{"compound": "free-standing (001) slab of antipolar orthorhombic (Pbca) ZrO2 with 6 cation layers", "system": "indexed on a 10.1 × 5.3 × 5.1 Å cell, bare, doped with 2 Y for Zr and 1 O vacancy per 53 Å² cell, dopants in the outermost cation layer", "method": "r²SCAN on r²SCAN+rVV10 geometries", "remark": "the same calculation in r2SCAN+rVV10 missed its lab check; includes a lasting rearrangement of the host; the doped film is only metastable with the dopants in the middle; includes a rearrangement of a face with the dopants in the middle", "segregation energy ΔE_seg (zero for Y at the film centre, negative = more stable) [eV per Y]": -0.520}
{"compound": "the reaction Ni(CH3NC(CH3)NCH2)* → Ni* + CH3NC(CH3)NCH2* on Al-terminated NiAl(100)", "method": "optB88-vdW//rev-vdW-DF2", "remark": "the same calculation in rev-vdW-DF2 missed its lab check; the saddle has no imaginary mode on a rigid slab; an earlier saddle may be higher", "energy barrier for the surface reaction from the adsorbed initial state [eV]": 0.82}